Computed values

A (001) thin film of Ta-Nb compound TaNb₁₁ (ca. 15 Å thick, outermost niobium exchanged for titanium) was studied in hybrid DFT (HSE06), where its density of states within about 0.2 eV of the Fermi level equals 1.020 states/eV per atom. Within DFT (r2SCAN), a neutral v_Ga center in gallium antimonide (GaSb) (R3̄m) (gallium-rich, 28 atoms/cell) is found to have a formation energy of 1.96 eV. Within hybrid DFT (HSE06), stannite Cu₂GeSe₄Zn (I4̄2m) is found to have a theoretical gap between filled and empty levels of 0.846 eV. Within DFT (r2SCAN), an Ir_Cu center in 2H delafossite CuO₂Y (12.5% Ir substitution) is found to have a lattice constant a of 3.548 Å, a lattice constant c of 11.34 Å, a mean distance from the doped site to its 2 nearest neighbours of 1.885 Å and a change in volume per atom of 0.886 %. Within HSEsol, the (11-20) surface of Ga4AlP5 (R3m) (3.8 Å film) is found to have a theoretical smallest direct gap of 2.877 eV. Within DFT-PBEsol, the Ba-Ca-Au compound BaCaAu₂ (Fm3̄m) is found to have a density of states within about 0.2 eV of the Fermi level of 0.625 states/eV per atom, a mean Fermi velocity of 5.759 10⁵ m/s, a shear modulus (Hill average) of 11.37 GPa, a Young's modulus (Hill average) of 31.49 GPa, an elastic constant C11 of 69.05 GPa and an elastic constant C12 of 33.58 GPa. Within DFT (LDA), a (110) film of HgZnS2 (about 8 Å thick (on the ordered crystal's own axes), with Se for the outermost S) is found to have a theoretical smallest direct gap of 1.372 eV. A (112̄0)-oriented surface of strontium nickel fluoride (SrNi₂F₆) (P3̄1m) (7.8 Å thick) was studied in r²SCAN+rVV10, where its net magnetic moment equals 0.44 μB per atom. A Ni_Co center (site 5 of 6) in Co-Ag compound Co₃Ag₂ (P3m1) (16.7% Ni substitution) was studied in DFT-PBEsol, where its density of states within about 0.4 eV of the Fermi level equals 0.888 states/eV per atom, its spin polarisation near the Fermi level equals -60.77 %, its net spin moment of the cell equals 9.111 μB and its largest spin moment on one atom equals 1.792 μB. Within HSE06+D3(BJ), a neutral Pt vacancy (site 3 of 5) in PtSeTe (P3m1) (45-atom cell) is found to have a density of states within about 0.4 eV of the Fermi level of 0.280 states/eV per atom. A neutral Oᵢ center in Cd₂MgS₂Te (P3m1) (24-site supercell) was studied in DFT (r2SCAN), where its theoretical widest gap near the Fermi level equals 1.072 eV and its theoretical gap between filled and empty levels equals 1.072 eV. A neutral Cu_Ge center in calcium yttrium copper germanide (CaYCu₂Ge₂) (P3̄m1) (24-site supercell) was studied in DFT-PBEsol, where its density of states within about 0.4 eV of the Fermi level equals 0.477 states/eV per atom. A (100)-oriented surface of magnesium nickel phosphide (MgNiP) (P4/nmm) (11.3 Å thick) was studied in SCAN+rVV10, where its work function equals 4.29 eV. Within MS0, Al₂Cs₂O₉P₂ (P1̄) is found to have a theoretical widest gap near the Fermi level of 5.812 eV and a theoretical gap between filled and empty levels of 5.812 eV. Within r²SCAN+SOC, a (110)-oriented surface of Mg-Ag-Ga compound Mg₄AgGa₅ (P4/mmm) (4.2 Å thick) (remark: doubtful: it includes the strain energy of another functional's geometry) is found to have a surface energy of 0.71 J/m². Mn4Ga4Al3In (Imm2) was studied in DFT-PBEsol, where its net magnetic moment equals 0.44 μB per atom. A (010)-oriented surface of LiC₂HO₂ (P1̄) (14.1 Å thick) was studied in DFT-PBEsol, where its distance between the film's outermost nuclei equals 12.51 Å and its shortest distance between two atoms equals 1.095 Å. A neutral Irᵢ center in yttrium iridium rhodium germanide (Y₂IrRh₃Ge₄) (P4̄m2) (30-site supercell) was studied in DFT (r2SCAN), where its largest shift of a host atom equals 0.455 Å. Within SOGGA, Ge7C (Pm) is found to have a density of states within about 0.4 eV of the Fermi level of 0.129 states/eV per atom. A (110)-oriented surface of titanium palladium sulfide (Ti₄PdS₈) (I4̄m2) (9.9 Å thick) was studied in DFT (r2SCAN), where its surface energy equals 0.36 J/m². Within HSE12, HfTa5Mo4 (P4/mmm) is found to have a density of states within about 0.2 eV of the Fermi level of 0.688 states/eV per atom. Within BLYP, Fe4Al3B2 (P4/mmm) is found to have a density of states within about 0.4 eV of the Fermi level of 0.514 states/eV per atom. A neutral Cuᵢ center in B₂CuO₅Ra (C2) (27-site supercell) was studied in DFT (r2SCAN), where its largest spin moment on one atom equals 0.653 μB. Within optB88-vdW, an Ag_W center in tungsten phosphide (WP₂) (Cmc2₁) (12.5% Ag substitution) is found to have a density of states within about 0.4 eV of the Fermi level of 0.282 states/eV per atom. Within rVV10, a (101̄0)-oriented surface of GeSi₂Ti₆ (P6̄2m) (17.8 Å thick) is found to have a work function of 4.19 eV. yttrium lutetium phosphide (Y₄LuP₅) (I4/m) was studied in TM, where its density of states within about 0.4 eV of the Fermi level equals 0.112 states/eV per atom. A W_Cu center in BC₄CuN₄ (P4̄3m) (1 in every 4 substituted) was studied in revM11 (remark: doubtful), where its theoretical widest gap near the Fermi level equals 2.445 eV. TaIrRhCo (P-1) was studied in optB86b-vdW, where its density of states within about 0.4 eV of the Fermi level equals 0.712 states/eV per atom. Within DFT (r2SCAN), the La-Ru-Co compound La₂RuCo₃ (P6₃/mmc) is found to have an elastic constant C33 of 188.5 GPa, an elastic constant C44 of 20.65 GPa, a Poisson's ratio (Hill average) of 0.394, a longitudinal speed of sound in a polycrystal of 4.012 km/s, a transverse speed of sound in a polycrystal of 1.679 km/s and an elastic Debye temperature of 221.9 K. Within SevenNet-0 (machine-learned potential), the Co-Ni-Ga compound Co₂NiGa₃ (P3̄m1) is found to have a volume of 12.1 Å³ per atom. Within HSE12, rock-salt MgTe is found to have a shear modulus (Hill average) of 34.08 GPa, a Young's modulus (Hill average) of 83.72 GPa, an elastic constant C11 of 97.99 GPa, an elastic constant C12 of 28.00 GPa, an elastic constant C44 of 33.49 GPa and a Poisson's ratio (Hill average) of 0.228. Within BEEF-vdW, a sheet of TaMo3S4Se4 (Pm) (2 layers) is found to have a density of states within about 0.2 eV of the Fermi level of 0.319 states/eV per atom.